Relaxed structures from a DFT study of B at the coincidence interface of Ru(0001) with β-Si3N4(0001)

They can include metastable forms and reference structures, such as a clean host or a free molecule. Learned potentials proposed many of the starting structures, and made any amorphous part.

A slab (BN96Ru150Si72), relaxed in r2SCAN with the first 67 atoms held:
319
Lattice="13.5215 0 0 -6.7608 11.71 0 0 0 35.77" pbc="T T F"
N 11.282 1.07 15.294
N 2.063 1.39 15.295
N 6.953 1.432 15.294
N 4.525 4.998 15.295
N 0.169 5.326 15.295
N 8.827 5.316 15.28
N -2.257 8.893 15.28
N 2.044 9.211 15.294
N 6.948 9.215 15.28
Si 5.221 1.648 15.429
Si -1.186 2.462 15.429
Si 9.543 3.704 15.356
Si -1.563 5.524 15.421
Si 5.563 6.399 15.421
Si 2.723 7.604 15.429
Si 5.194 9.401 15.356
Si -1.219 10.318 15.356
Si -4.003 11.5 15.421
N 4.496 0.027 15.486
N -2.228 3.9 15.486
N 4.488 7.787 15.486
N 9.013 0.001 16.692
Si 10.805 0.17 16.692
Si 7.971 1.469 16.692
N 8.974 2.833 16.679
N 2.252 3.904 16.69
Si 8.375 6.158 16.708
N -4.508 7.808 16.66
Si -2.761 8.08 16.708
Si 7.904 9.185 16.708
Si 1.502 10.075 16.692
N -0.181 10.261 16.679
N 4.724 10.329 16.679
Si 1.597 2.174 16.758
N -0.166 2.264 16.848
N 4.882 2.631 16.848
Si 4.079 4.202 16.758
Si 1.082 5.337 16.758
N 2.041 6.818 16.848
N -2.109 6.414 16.856
N 6.606 6.427 16.856
N -4.501 10.583 16.856
Ru -3.128 5.488 18.645
Ru 6.313 7.772 18.645
Ru -3.189 10.163 18.645
Ru 2.24 0.791 18.666
Ru -0.457 0.888 18.69
Ru 6.22 3.066 18.69
Ru 9.002 3.11 18.708
Ru 4.955 5.45 18.666
Ru 7.588 5.405 18.734
Ru -0.438 5.472 18.666
Ru -1.716 7.775 18.734
Ru 0.995 7.76 18.69
Ru -0.434 10.147 18.708
Ru -5.877 10.243 18.734
Ru 4.95 10.166 18.708
Ru 4.944 0.763 18.763
Ru 3.578 3.05 18.85
Ru -1.814 3.144 18.763
Ru 0.849 3.183 18.85
Ru 2.329 5.48 18.85
Ru -4.508 7.808 18.815
Ru 3.627 7.806 18.763
Ru 7.614 0.785 18.866
Ru 10.392 0.82 18.866
Ru 2.272 10.108 18.866
N 4.151 7.578 6.279
B 3.831 8.997 6.369
N 11.236 3.854 6.509
N -2.268 11.693 6.498
N 11.342 0.97 6.721
N 2.005 1.384 6.718
N 6.949 1.394 6.693
N 4.481 4.878 6.706
N 8.789 5.329 6.667
Si 2.387 7.355 6.655
N -2.28 8.856 6.68
N 6.97 9.506 6.705
N 0.174 5.217 6.753
N 2.419 9.14 6.771
Si 5.455 10.071 6.777
Si 5.366 1.435 6.947
Si 9.532 3.935 6.917
Si 5.163 6.326 6.875
Si -1.442 10.201 6.91
Si 2.794 0.009 6.956
Si 12.084 2.386 6.966
Si -1.413 5.31 6.966
Si 7.947 1.423 8.043
Si 8.223 6.214 7.99
N 8.962 7.815 8.018
Si -2.801 7.984 8.025
Si 7.951 9.266 8.046
Si 1.642 10.102 8.044
N 9.016 0.019 8.052
Si 1.526 2.246 8.082
N 9.043 2.835 8.127
N 2.23 3.844 8.12
Si 3.981 4.056 8.063
Si 1.158 5.227 8.13
N -2.094 6.338 8.148
N 6.44 6.47 8.054
N -0.169 10.242 8.069
Si 10.748 0.277 8.161
N 4.676 2.404 8.167
N -0.255 2.507 8.188
N 2.138 6.687 8.218
N -4.422 10.634 8.187
N 4.792 10.459 8.315
N 8.679 5.335 9.52
N 4.476 7.819 9.498
N -2.23 8.789 9.541
N 2.006 9.242 9.545
N -2.217 11.676 9.541
N 11.229 1.11 9.639
N 1.983 1.395 9.599
N 7.004 1.462 9.565
Si 5.247 1.601 9.626
Si 9.453 3.748 9.593
N 11.228 3.929 9.552
N 4.518 4.904 9.564
N 0.191 5.307 9.624
Si -1.548 5.531 9.633
Si 5.51 6.374 9.566
Si 2.715 7.621 9.576
N 7.003 9.263 9.57
Si 5.251 9.439 9.607
Si -1.188 10.214 9.573
Si -4.001 11.518 9.639
Si -1.236 2.504 9.662
N 9.013 -0.001 11.013
Si 10.77 0.19 11.037
Si 7.974 1.428 11.004
Si 1.536 2.286 11.023
N 4.733 2.464 11.044
N 8.986 2.881 11.02
N 2.25 3.901 11.032
Si 4.006 4.088 11.007
Si 1.206 5.328 11.03
Si 8.267 6.2 10.972
N 6.508 6.383 11.007
N 2.232 6.777 11.038
N 9.009 7.801 10.988
Si -2.764 7.99 10.993
Si 7.975 9.227 10.998
Si 1.545 10.092 10.996
N -0.218 10.248 11.007
N 4.739 10.284 11.05
N -0.228 2.479 11.068
N -2.039 6.38 11.056
N -4.497 10.658 11.06
N 6.983 1.45 12.447
N 8.754 5.331 12.421
N -2.241 8.838 12.433
N 2.01 9.226 12.442
N 6.987 9.253 12.444
N 4.507 -0.001 12.489
N 11.287 1.035 12.473
N 2.009 1.416 12.466
Si 5.222 1.616 12.5
Si -1.216 2.479 12.515
Si 9.5 3.726 12.46
N 11.262 3.908 12.495
N 4.526 4.932 12.451
N 0.218 5.359 12.473
Si -1.54 5.521 12.502
Si 5.541 6.379 12.476
Si 2.744 7.616 12.487
N 4.502 7.803 12.486
Si 5.222 9.419 12.473
Si -1.215 10.278 12.454
Si -4.011 11.52 12.503
N 9.012 -0.001 13.915
Si 10.775 0.177 13.893
Si 7.975 1.437 13.881
Si 1.539 2.289 13.898
N -0.217 2.468 13.949
N 4.736 2.484 13.941
N 9.014 2.871 13.89
N 2.254 3.906 13.924
Si 4.013 4.096 13.892
Si 1.211 5.336 13.9
Si 8.292 6.195 13.865
N -2.035 6.381 13.942
N 6.535 6.376 13.928
N 2.242 6.767 13.94
N -4.508 7.806 13.891
Si -2.755 7.994 13.87
Si 7.976 9.232 13.873
Si 1.527 10.091 13.878
N -0.234 10.279 13.886
N 4.731 10.27 13.901
N -4.509 10.663 13.944
Ru 0.914 1.538 20.808
Ru 3.59 1.502 20.829
Ru 6.286 1.565 20.815
Ru 11.733 1.576 20.816
Ru -0.495 3.942 20.829
Ru 4.968 3.925 20.808
Ru 7.649 3.887 20.795
Ru 10.34 3.92 20.769
Ru 0.873 6.242 20.806
Ru 9.008 6.202 20.791
Ru 3.66 6.261 20.828
Ru -3.118 8.603 20.791
Ru -0.434 8.584 20.795
Ru 2.259 8.562 20.817
Ru 4.985 8.6 20.769
Ru 7.627 8.61 20.791
Ru -1.807 10.896 20.767
Ru 6.304 10.945 20.794
Ru 8.99 1.58 20.888
Ru 2.252 3.902 20.854
Ru -1.828 6.235 20.871
Ru 6.312 6.271 20.871
Ru -4.489 10.912 20.87
Ru 0.894 10.898 20.888
Ru 3.634 10.936 20.889
Ru 2.248 0.774 22.945
Ru 0.883 3.118 22.949
Ru 3.617 3.111 22.948
Ru -0.456 5.471 22.944
Ru 2.256 5.483 22.948
Ru 4.964 5.465 22.944
Ru 7.664 5.461 22.939
Ru 10.348 5.46 22.947
Ru -1.802 7.811 22.941
Ru 6.311 7.824 22.947
Ru -3.144 10.14 22.947
Ru 7.656 10.149 22.94
Ru 4.962 0.764 22.965
Ru 7.645 0.776 22.958
Ru 10.369 0.796 22.958
Ru 13.065 0.784 22.954
Ru 6.306 3.118 22.953
Ru 9.012 3.144 22.954
Ru 11.701 3.128 22.964
Ru 0.906 7.809 22.953
Ru 3.616 7.819 22.965
Ru 9.013 7.807 22.959
Ru -0.471 10.138 22.954
Ru 2.265 10.14 22.957
Ru 4.976 10.14 22.955
Ru 0.903 1.561 25.111
Ru 3.601 1.559 25.109
Ru 6.306 1.562 25.115
Ru 9.011 1.56 25.114
Ru 11.722 1.56 25.116
Ru -0.451 3.904 25.109
Ru 2.252 3.901 25.088
Ru 4.954 3.903 25.111
Ru 7.659 3.904 25.107
Ru 10.361 3.905 25.112
Ru -1.807 6.244 25.115
Ru 0.899 6.24 25.111
Ru 3.606 6.24 25.11
Ru 6.31 6.246 25.114
Ru 9.01 6.242 25.103
Ru -3.155 8.584 25.102
Ru -0.453 8.583 25.107
Ru 2.251 8.579 25.114
Ru 4.961 8.587 25.113
Ru 7.661 8.587 25.102
Ru -4.507 10.924 25.116
Ru -1.806 10.922 25.113
Ru 0.901 10.925 25.115
Ru 3.605 10.928 25.116
Ru 6.311 10.928 25.109
Ru -0.449 0.778 27.248
Ru 2.252 0.778 27.237
Ru 4.955 0.776 27.25
Ru 7.661 0.777 27.24
Ru 10.365 0.777 27.241
Ru 0.9 3.12 27.241
Ru 3.604 3.118 27.241
Ru 6.307 3.121 27.248
Ru 9.011 3.121 27.241
Ru -0.453 5.46 27.237
Ru 2.253 5.461 27.24
Ru 4.956 5.461 27.236
Ru 7.662 5.463 27.239
Ru 10.362 5.463 27.242
Ru -1.807 7.804 27.24
Ru 0.898 7.801 27.249
Ru 6.311 7.804 27.242
Ru -3.157 10.142 27.242
Ru -0.452 10.143 27.241
Ru 2.252 10.145 27.242
Ru 4.958 10.146 27.241
Ru 7.661 10.143 27.24
Ru 11.717 3.121 27.251
Ru 3.606 7.803 27.251
Ru 9.013 7.803 27.253
Ru 0.899 1.561 29.289
Ru 3.605 1.556 29.288
Ru 6.309 1.559 29.288
Ru 9.012 1.557 29.288
Ru 11.718 1.556 29.288
Ru -0.453 3.899 29.288
Ru 2.253 3.899 29.281
Ru 4.953 3.897 29.288
Ru 7.662 3.9 29.287
Ru 10.363 3.902 29.288
Ru -1.803 6.241 29.293
Ru 0.903 6.24 29.288
Ru 3.604 6.242 29.288
Ru 6.307 6.241 29.293
Ru 9.012 6.241 29.29
Ru -3.156 8.583 29.29
Ru -0.454 8.584 29.288
Ru 2.25 8.581 29.288
Ru 4.96 8.585 29.288
Ru 7.66 8.583 29.29
Ru -4.509 10.927 29.294
Ru -1.806 10.923 29.288
Ru 0.901 10.926 29.288
Ru 3.603 10.927 29.289
Ru 6.31 10.923 29.287

A slab (BN96Ru149Si72), relaxed in r2SCAN with the first 67 atoms held:
318
Lattice="13.5215 0 0 -6.7608 11.71 0 0 0 35.77" pbc="T T F"
N 11.282 1.07 15.294
N 2.063 1.39 15.295
N 6.953 1.432 15.294
N 4.525 4.998 15.295
N 0.169 5.326 15.295
N 8.827 5.316 15.28
N -2.257 8.893 15.28
N 2.044 9.211 15.294
N 6.948 9.215 15.28
Si 5.221 1.648 15.429
Si -1.186 2.462 15.429
Si 9.543 3.704 15.356
Si -1.563 5.524 15.421
Si 5.563 6.399 15.421
Si 2.723 7.604 15.429
Si 5.194 9.401 15.356
Si -1.219 10.318 15.356
Si -4.003 11.5 15.421
N 4.496 0.027 15.486
N -2.228 3.9 15.486
N 4.488 7.787 15.486
N 9.013 0.001 16.692
Si 10.805 0.17 16.692
Si 7.971 1.469 16.692
N 8.974 2.833 16.679
N 2.252 3.904 16.69
Si 8.375 6.158 16.708
N -4.508 7.808 16.66
Si -2.761 8.08 16.708
Si 7.904 9.185 16.708
Si 1.502 10.075 16.692
N -0.181 10.261 16.679
N 4.724 10.329 16.679
Si 1.597 2.174 16.758
N -0.166 2.264 16.848
N 4.882 2.631 16.848
Si 4.079 4.202 16.758
Si 1.082 5.337 16.758
N 2.041 6.818 16.848
N -2.109 6.414 16.856
N 6.606 6.427 16.856
N -4.501 10.583 16.856
Ru -3.128 5.488 18.645
Ru 6.313 7.772 18.645
Ru -3.189 10.163 18.645
Ru 2.24 0.791 18.666
Ru -0.457 0.888 18.69
Ru 6.22 3.066 18.69
Ru 9.002 3.11 18.708
Ru 4.955 5.45 18.666
Ru 7.588 5.405 18.734
Ru -0.438 5.472 18.666
Ru -1.716 7.775 18.734
Ru 0.995 7.76 18.69
Ru -0.434 10.147 18.708
Ru -5.877 10.243 18.734
Ru 4.95 10.166 18.708
Ru 4.944 0.763 18.763
Ru 3.578 3.05 18.85
Ru -1.814 3.144 18.763
Ru 0.849 3.183 18.85
Ru 2.329 5.48 18.85
Ru -4.508 7.808 18.815
Ru 3.627 7.806 18.763
Ru 7.614 0.785 18.866
Ru 10.392 0.82 18.866
Ru 2.272 10.108 18.866
N 4.504 0.002 6.5
N -2.253 3.906 6.5
N 4.506 7.806 6.5
N 11.256 1.064 6.7
N 2.05 1.436 6.706
N 6.972 1.412 6.7
N 4.492 4.963 6.706
N 0.216 5.314 6.706
N 8.81 5.338 6.694
N -2.268 8.867 6.694
N 2.051 9.238 6.7
N 6.976 9.219 6.694
Si 2.809 0.046 6.945
Si 5.39 1.45 6.945
Si 12.079 2.415 6.945
Si 9.57 3.948 6.933
Si -1.367 5.352 6.945
Si 5.316 6.315 6.945
Si 2.81 7.849 6.945
Si 5.393 9.256 6.933
Si -1.444 10.22 6.934
Si 10.762 0.187 8.049
Si 7.978 1.423 8.049
Si 8.298 6.202 8.045
Si -2.76 7.992 8.045
Si 7.98 9.23 8.045
Si 1.539 10.103 8.049
N 9.013 0.001 8.077
Si 1.538 2.298 8.058
N 9.059 2.851 8.14
N 2.252 3.905 8.086
Si 4.001 4.089 8.058
Si 1.219 5.326 8.058
N -4.508 7.808 8.07
N 4.697 10.246 8.14
N -0.238 10.326 8.14
N 4.696 2.439 8.155
N -0.238 2.521 8.155
N -2.063 6.343 8.151
N 6.522 6.423 8.151
N 2.3 6.753 8.155
N -4.462 10.658 8.151
N 4.505 0.001 9.553
N 11.294 1.004 9.569
N 1.979 1.429 9.576
N 7.005 1.475 9.569
Si 5.248 1.623 9.623
Si -1.221 2.451 9.623
Si 9.491 3.737 9.606
N -2.255 3.905 9.553
N 4.533 4.905 9.576
N 8.739 5.333 9.562
N 0.246 5.38 9.576
Si -1.512 5.526 9.621
Si 5.539 6.354 9.621
Si 2.731 7.639 9.623
N 4.507 7.807 9.553
N -2.228 8.808 9.562
N 1.98 9.235 9.569
N 7.007 9.283 9.562
Si 5.249 9.43 9.606
Si -1.222 10.257 9.606
Si -4.031 11.544 9.621
N 9.013 0.001 11.019
Si 10.769 0.186 11.005
Si 7.976 1.429 11.005
Si 1.534 2.293 11.014
N -0.229 2.47 11.05
N 4.736 2.473 11.05
N 9.011 2.868 11.027
N 2.252 3.905 11.025
Si 4.007 4.088 11.014
Si 1.216 5.333 11.014
Si 8.294 6.198 10.998
N -2.024 6.376 11.046
N 6.531 6.372 11.046
N 2.251 6.771 11.05
N -4.508 7.808 11.005
Si -2.754 7.99 10.998
Si 7.979 9.236 10.998
Si 1.534 10.099 11.005
N -0.229 10.276 11.027
N 4.736 10.28 11.027
N -4.511 10.676 11.046
N 11.289 1.031 12.45
N 6.984 1.457 12.45
N 8.771 5.327 12.44
N -2.239 8.839 12.44
N 2.007 9.226 12.45
N 6.986 9.258 12.44
N 4.503 0.003 12.497
N 2.009 1.422 12.458
Si 5.223 1.619 12.501
Si -1.212 2.475 12.501
Si 9.512 3.72 12.467
N -2.252 3.906 12.497
N 4.524 4.935 12.458
N 0.224 5.357 12.458
Si -1.535 5.52 12.497
Si 5.546 6.377 12.497
Si 2.747 7.62 12.501
N 4.506 7.804 12.497
Si 5.224 9.419 12.467
Si -1.218 10.284 12.467
Si -4.014 11.527 12.497
N 9.013 0.001 13.916
Si 10.776 0.182 13.882
Si 7.976 1.437 13.882
Si 1.538 2.287 13.895
N -0.219 2.464 13.943
N 4.736 2.485 13.943
N 9.019 2.868 13.894
N 2.252 3.905 13.923
Si 4.011 4.094 13.895
Si 1.209 5.333 13.895
Si 8.296 6.196 13.873
N -2.031 6.381 13.94
N 6.539 6.376 13.94
N 2.241 6.765 13.943
N -4.508 7.808 13.895
Si -2.754 7.993 13.873
Si 7.975 9.235 13.873
Si 1.528 10.094 13.882
N -0.233 10.283 13.894
N 4.732 10.273 13.894
N -4.511 10.667 13.94
Ru 0.913 1.537 20.806
Ru 3.591 1.5 20.827
Ru 6.287 1.565 20.816
Ru 11.732 1.575 20.818
Ru -0.498 3.941 20.828
Ru 4.97 3.925 20.806
Ru 7.648 3.887 20.795
Ru 10.34 3.92 20.768
Ru 0.872 6.244 20.805
Ru 9.008 6.203 20.79
Ru 3.661 6.263 20.827
Ru -3.118 8.603 20.79
Ru -0.433 8.584 20.794
Ru 2.259 8.564 20.818
Ru 4.984 8.6 20.769
Ru 7.627 8.61 20.79
Ru -1.806 10.897 20.767
Ru 6.303 10.946 20.793
Ru 8.991 1.58 20.891
Ru 2.252 3.903 20.856
Ru -1.829 6.236 20.875
Ru 6.313 6.272 20.875
Ru -4.489 10.911 20.873
Ru 0.894 10.899 20.889
Ru 3.633 10.937 20.891
Ru 2.248 0.774 22.946
Ru 0.885 3.118 22.944
Ru 3.616 3.111 22.944
Ru -0.457 5.473 22.944
Ru 2.256 5.483 22.944
Ru 4.965 5.466 22.944
Ru 7.665 5.461 22.942
Ru 10.347 5.46 22.949
Ru -1.802 7.814 22.943
Ru 6.311 7.827 22.95
Ru -3.142 10.14 22.949
Ru 7.654 10.149 22.942
Ru 4.963 0.764 22.964
Ru 7.645 0.777 22.962
Ru 10.369 0.797 22.962
Ru 13.064 0.784 22.954
Ru 6.309 3.118 22.953
Ru 9.012 3.146 22.956
Ru 11.698 3.128 22.964
Ru -4.509 7.807 22.962
Ru 0.906 7.812 22.954
Ru 3.617 7.822 22.966
Ru -0.471 10.138 22.956
Ru 2.265 10.14 22.962
Ru 4.976 10.141 22.956
Ru 0.904 1.555 25.098
Ru 3.6 1.552 25.096
Ru 6.302 1.565 25.121
Ru 9.011 1.564 25.119
Ru 11.725 1.563 25.122
Ru -0.457 3.908 25.097
Ru 2.252 3.903 25.088
Ru 4.96 3.908 25.097
Ru 7.658 3.901 25.11
Ru 10.362 3.904 25.115
Ru -1.805 6.243 25.116
Ru 0.89 6.244 25.096
Ru 3.614 6.244 25.095
Ru 6.308 6.245 25.116
Ru 9.01 6.245 25.105
Ru -3.156 8.584 25.104
Ru -0.451 8.584 25.109
Ru 2.251 8.576 25.122
Ru 4.958 8.588 25.115
Ru 7.663 8.587 25.104
Ru -4.508 10.926 25.117
Ru -1.804 10.924 25.114
Ru 0.898 10.924 25.121
Ru 3.608 10.926 25.121
Ru 6.31 10.93 25.111
Ru 2.253 0.773 27.229
Ru 7.665 0.776 27.242
Ru 10.36 0.775 27.242
Ru 0.912 3.127 27.215
Ru 3.594 3.125 27.212
Ru -0.458 5.464 27.229
Ru 2.252 5.454 27.208
Ru 4.961 5.466 27.229
Ru 7.659 5.462 27.242
Ru 10.364 5.463 27.244
Ru -1.805 7.803 27.242
Ru 6.309 7.804 27.244
Ru -3.157 10.146 27.244
Ru 7.661 10.146 27.242
Ru 2.252 10.151 27.243
Ru -0.445 0.785 27.257
Ru 4.95 0.783 27.259
Ru -1.798 3.122 27.259
Ru 6.3 3.122 27.256
Ru 9.011 3.131 27.253
Ru 0.901 7.795 27.259
Ru 3.604 7.796 27.261
Ru 9.013 7.804 27.262
Ru -0.461 10.139 27.252
Ru 4.966 10.143 27.253
B 2.26 3.91 28.799
Ru 6.325 1.547 29.291
Ru 11.701 1.545 29.292
Ru 0.903 1.583 29.28
Ru 3.601 1.579 29.28
Ru 9.012 1.573 29.294
Ru -0.443 3.893 29.28
Ru 4.939 3.892 29.279
Ru 7.598 3.901 29.294
Ru 10.426 3.902 29.294
Ru -1.814 6.25 29.304
Ru 0.921 6.226 29.278
Ru 3.583 6.226 29.278
Ru 6.317 6.248 29.303
Ru 9.012 6.244 29.29
Ru -0.424 8.532 29.293
Ru 4.929 8.533 29.294
Ru -3.159 8.585 29.29
Ru 2.251 8.604 29.293
Ru 7.663 8.584 29.29
Ru -4.51 10.913 29.303
Ru 0.891 10.918 29.292
Ru 3.612 10.918 29.293
Ru -1.835 10.979 29.294
Ru 6.339 10.979 29.294

A slab (BN96Ru150Si72), relaxed in r2SCAN with the first 67 atoms held:
319
Lattice="13.5215 0 0 -6.7608 11.71 0 0 0 35.77" pbc="T T F"
N 11.282 1.07 15.294
N 2.063 1.39 15.295
N 6.953 1.432 15.294
N 4.525 4.998 15.295
N 0.169 5.326 15.295
N 8.827 5.316 15.28
N -2.257 8.893 15.28
N 2.044 9.211 15.294
N 6.948 9.215 15.28
Si 5.221 1.648 15.429
Si -1.186 2.462 15.429
Si 9.543 3.704 15.356
Si -1.563 5.524 15.421
Si 5.563 6.399 15.421
Si 2.723 7.604 15.429
Si 5.194 9.401 15.356
Si -1.219 10.318 15.356
Si -4.003 11.5 15.421
N 4.496 0.027 15.486
N -2.228 3.9 15.486
N 4.488 7.787 15.486
N 9.013 0.001 16.692
Si 10.805 0.17 16.692
Si 7.971 1.469 16.692
N 8.974 2.833 16.679
N 2.252 3.904 16.69
Si 8.375 6.158 16.708
N -4.508 7.808 16.66
Si -2.761 8.08 16.708
Si 7.904 9.185 16.708
Si 1.502 10.075 16.692
N -0.181 10.261 16.679
N 4.724 10.329 16.679
Si 1.597 2.174 16.758
N -0.166 2.264 16.848
N 4.882 2.631 16.848
Si 4.079 4.202 16.758
Si 1.082 5.337 16.758
N 2.041 6.818 16.848
N -2.109 6.414 16.856
N 6.606 6.427 16.856
N -4.501 10.583 16.856
Ru -3.128 5.488 18.645
Ru 6.313 7.772 18.645
Ru -3.189 10.163 18.645
Ru 2.24 0.791 18.666
Ru -0.457 0.888 18.69
Ru 6.22 3.066 18.69
Ru 9.002 3.11 18.708
Ru 4.955 5.45 18.666
Ru 7.588 5.405 18.734
Ru -0.438 5.472 18.666
Ru -1.716 7.775 18.734
Ru 0.995 7.76 18.69
Ru -0.434 10.147 18.708
Ru -5.877 10.243 18.734
Ru 4.95 10.166 18.708
Ru 4.944 0.763 18.763
Ru 3.578 3.05 18.85
Ru -1.814 3.144 18.763
Ru 0.849 3.183 18.85
Ru 2.329 5.48 18.85
Ru -4.508 7.808 18.815
Ru 3.627 7.806 18.763
Ru 7.614 0.785 18.866
Ru 10.392 0.82 18.866
Ru 2.272 10.108 18.866
B -5.535 10.252 6.064
N -2.245 3.909 6.502
N 4.568 7.816 6.533
N -2.339 11.663 6.48
N 7.054 9.495 6.631
Si 5.162 9.553 6.565
N 11.255 1.088 6.708
N 2.002 1.388 6.735
N 6.895 1.363 6.732
N 4.523 4.963 6.721
N 0.221 5.318 6.703
N 8.812 5.329 6.696
N -2.267 8.834 6.68
N 2.122 9.235 6.71
Si -4.147 11.588 6.74
Si 9.579 3.938 6.934
Si -1.36 5.353 6.941
Si -1.482 10.218 6.916
Si 5.301 1.383 6.957
Si 12.105 2.424 6.952
Si 5.321 6.33 6.967
Si 2.874 7.836 6.951
Si 7.948 1.41 8.041
Si -2.737 7.979 8.041
Si 1.542 10.1 8.036
N 9.009 0.002 8.071
Si 10.765 0.196 8.053
Si 1.564 2.284 8.055
N 9.044 2.845 8.132
N 2.26 3.907 8.084
Si 4.007 4.081 8.058
Si 1.228 5.323 8.053
Si 8.298 6.174 8.053
N 9.015 7.789 8.061
N -0.246 10.297 8.117
N 4.759 10.285 8.115
N 4.671 2.427 8.166
N -0.227 2.533 8.171
N -2.063 6.333 8.155
N 6.541 6.461 8.159
N 2.306 6.752 8.152
Si 8.059 9.22 8.188
N -4.443 10.635 8.226
N 4.528 -0.001 9.567
N 11.288 1.015 9.574
N 1.994 1.434 9.59
N 7.006 1.475 9.576
Si 5.25 1.624 9.623
Si -1.216 2.454 9.624
Si 9.489 3.723 9.603
N 11.263 3.903 9.557
N 4.548 4.905 9.579
N 8.738 5.324 9.568
N 0.247 5.38 9.575
Si -1.51 5.519 9.622
Si 5.537 6.364 9.623
Si 2.726 7.638 9.619
N 4.497 7.806 9.552
N -2.223 8.8 9.559
N 1.981 9.236 9.565
N 6.994 9.25 9.561
Si 5.229 9.426 9.55
Si -1.212 10.253 9.594
Si -4.005 11.562 9.621
Si 10.774 0.181 10.999
Si 7.978 1.425 11.004
Si 1.539 2.295 11.014
N 9.011 2.865 11.03
N 2.257 3.908 11.031
Si 4.013 4.088 11.012
Si 1.218 5.332 11.011
Si 8.292 6.196 10.999
N -2.025 6.372 11.048
N -4.508 7.81 11
Si -2.749 7.988 10.996
Si 7.983 9.243 11.013
Si 1.537 10.097 11
N -0.226 10.268 11.024
N 4.745 10.274 11.004
N 2.256 11.708 11.023
N -0.226 2.472 11.056
N 4.74 2.474 11.055
N 6.532 6.379 11.05
N 2.247 6.772 11.05
N -4.511 10.682 11.054
N 11.293 1.026 12.45
N 8.771 5.328 12.442
N -2.238 8.837 12.439
N 2.01 9.226 12.45
N 6.984 9.259 12.442
N 4.504 0.003 12.505
N 2.011 1.425 12.465
N 6.986 1.453 12.453
Si 5.224 1.618 12.5
Si -1.211 2.472 12.5
Si 9.514 3.719 12.466
N -2.251 3.905 12.502
N 4.527 4.936 12.461
N 0.224 5.357 12.46
Si -1.534 5.518 12.497
Si 5.545 6.378 12.497
Si 2.747 7.619 12.498
N 4.505 7.803 12.499
Si 5.219 9.42 12.451
Si -1.216 10.285 12.461
Si -4.014 11.529 12.499
N 9.014 0 13.922
Si 10.778 0.179 13.878
Si 7.977 1.437 13.88
Si 1.537 2.289 13.894
N -0.219 2.465 13.947
N 4.737 2.485 13.947
N 9.019 2.868 13.896
N 2.253 3.906 13.93
Si 4.012 4.093 13.893
Si 1.21 5.333 13.892
Si 8.296 6.196 13.871
N -2.031 6.381 13.942
N 6.539 6.377 13.943
N 2.241 6.766 13.945
N -4.508 7.809 13.896
Si -2.752 7.993 13.869
Si 7.976 9.237 13.872
Si 1.528 10.094 13.878
N -0.233 10.281 13.894
N 4.733 10.27 13.89
N -4.512 10.667 13.945
Ru 0.914 1.538 20.807
Ru 3.59 1.502 20.829
Ru 6.286 1.565 20.815
Ru 11.734 1.576 20.816
Ru -0.495 3.942 20.829
Ru 4.968 3.925 20.807
Ru 7.649 3.887 20.796
Ru 10.34 3.919 20.769
Ru 0.873 6.242 20.806
Ru 9.008 6.202 20.791
Ru 3.66 6.26 20.828
Ru -3.118 8.603 20.791
Ru -0.434 8.584 20.795
Ru 2.259 8.562 20.817
Ru 4.985 8.6 20.77
Ru 7.627 8.61 20.791
Ru -1.806 10.896 20.768
Ru 6.304 10.945 20.794
Ru 8.99 1.58 20.888
Ru 2.252 3.901 20.854
Ru -1.829 6.234 20.871
Ru 6.312 6.271 20.871
Ru -4.489 10.912 20.87
Ru 0.894 10.897 20.888
Ru 3.634 10.936 20.889
Ru 2.248 0.773 22.945
Ru 0.883 3.117 22.949
Ru 3.617 3.11 22.948
Ru -0.456 5.471 22.944
Ru 2.256 5.482 22.948
Ru 4.964 5.465 22.944
Ru 7.664 5.461 22.939
Ru 10.348 5.46 22.947
Ru -1.802 7.811 22.94
Ru 6.312 7.824 22.947
Ru -3.144 10.14 22.947
Ru 7.656 10.149 22.94
Ru 4.962 0.764 22.965
Ru 7.645 0.776 22.958
Ru 10.369 0.796 22.958
Ru 13.065 0.784 22.955
Ru 6.306 3.117 22.954
Ru 9.012 3.144 22.954
Ru 11.701 3.128 22.965
Ru 0.906 7.808 22.953
Ru 3.616 7.818 22.965
Ru 9.013 7.807 22.959
Ru -0.471 10.137 22.954
Ru 2.265 10.14 22.957
Ru 4.976 10.14 22.955
Ru 0.903 1.561 25.111
Ru 3.601 1.559 25.109
Ru 6.306 1.562 25.115
Ru 9.012 1.56 25.114
Ru 11.722 1.56 25.116
Ru -0.451 3.903 25.109
Ru 2.252 3.901 25.088
Ru 4.954 3.903 25.111
Ru 7.659 3.903 25.107
Ru 10.361 3.905 25.112
Ru -1.807 6.243 25.116
Ru 0.899 6.239 25.111
Ru 3.606 6.24 25.11
Ru 6.31 6.246 25.115
Ru 9.01 6.242 25.103
Ru -3.155 8.584 25.102
Ru -0.453 8.582 25.107
Ru 2.251 8.579 25.114
Ru 4.961 8.587 25.113
Ru 7.661 8.587 25.103
Ru -4.507 10.923 25.116
Ru -1.806 10.922 25.113
Ru 0.901 10.925 25.115
Ru 3.605 10.927 25.116
Ru 6.311 10.927 25.109
Ru -0.449 0.777 27.248
Ru 2.252 0.777 27.237
Ru 4.955 0.775 27.25
Ru 7.661 0.777 27.24
Ru 10.365 0.777 27.241
Ru 0.9 3.119 27.241
Ru 3.604 3.118 27.241
Ru 6.307 3.12 27.248
Ru 9.011 3.12 27.241
Ru -0.452 5.46 27.237
Ru 2.253 5.461 27.24
Ru 4.956 5.461 27.236
Ru 7.662 5.462 27.239
Ru 10.363 5.463 27.242
Ru -1.806 7.803 27.24
Ru 0.898 7.8 27.249
Ru 6.311 7.804 27.242
Ru -3.157 10.141 27.242
Ru -0.452 10.142 27.241
Ru 2.252 10.144 27.242
Ru 4.958 10.146 27.241
Ru 7.661 10.142 27.24
Ru 11.717 3.12 27.251
Ru 3.606 7.802 27.251
Ru 9.013 7.803 27.253
Ru 0.899 1.561 29.289
Ru 3.605 1.556 29.288
Ru 6.309 1.559 29.288
Ru 9.012 1.557 29.288
Ru 11.719 1.556 29.288
Ru -0.453 3.898 29.288
Ru 2.253 3.899 29.281
Ru 4.953 3.897 29.288
Ru 7.662 3.899 29.287
Ru 10.364 3.901 29.288
Ru -1.804 6.241 29.294
Ru 0.903 6.24 29.288
Ru 3.604 6.241 29.288
Ru 6.307 6.24 29.293
Ru 9.012 6.241 29.29
Ru -3.156 8.583 29.29
Ru -0.454 8.583 29.288
Ru 2.25 8.58 29.288
Ru 4.96 8.584 29.289
Ru 7.661 8.582 29.29
Ru -4.509 10.927 29.294
Ru -1.806 10.922 29.288
Ru 0.901 10.925 29.288
Ru 3.603 10.926 29.289
Ru 6.31 10.923 29.287
